Crystal & Symmetry & Case & Method & Result \\
\hline
Ga2GeSiO7 & Cm & - & MACE-MPA-0 (machine-learned potential) & enthalpy of formation -2.2 eV atom⁻¹ \\
PtSeTe & P-3m1 & - & SCAN & DOS within ~0.4 eV of EF 0.338 states/eV per atom \\
cubic gallium antimonide & - & Si at the Ga position, 25% Si & DFT-PBE & a 6.228 Å; average nearest-neighbor distance at the 4-coordinate dopant site 2.683 Å; volumetric strain based on volume per atom 0.614 % \\
hcp iridium & - & (11-20) slab, 8.3 Å film & DFT-PBE & nearest-neighbor distance averaged over all atoms 2.609 Å; vertical distance between the film's topmost and bottommost nuclei 6.564 Å; shortest interatomic distance 2.598 Å \\